{"formula": "nickel palladium silicide (Ni7PdSi8)", "sg": "P-1", "case": "(1-10)-oriented surface, no spin", "xc": "r²SCAN", "surface energy per unit area [J m-2]": 1.76}